IrSi [Pnma], N hopping between interstitial positions, in the fastest direction, along [010], under 1 bar each of NH3 and H2, as if the solution stayed dilute and no compound formed | RPBE + harmonic transition-state theory on rescaled r2SCAN geometries and vibrations (remark: not checked against measurements; reaching this path from the most stable site may cost more) | log₁₀ of the permeability Φ (atoms m⁻¹ s⁻¹) at 100 °C -27.3 | log₁₀ of the permeability Φ (atoms m⁻¹ s⁻¹) at 400 °C -4.7 | log₁₀ of the permeability Φ (atoms m⁻¹ s⁻¹) at 800 °C 5.9
Pd2Si [P-62m], F hopping between interstitial positions, in the fastest direction, along [001], under 1 bar each of HF and H2, as if the solution stayed dilute and no compound formed | RPBE + harmonic transition-state theory on rescaled r2SCAN geometries and vibrations (remark: not checked against measurements) | log₁₀ of the permeability Φ (atoms m⁻¹ s⁻¹) at 100 °C -24.1 | log₁₀ of the permeability Φ (atoms m⁻¹ s⁻¹) at 400 °C -5.4 | log₁₀ of the permeability Φ (atoms m⁻¹ s⁻¹) at 800 °C 3.4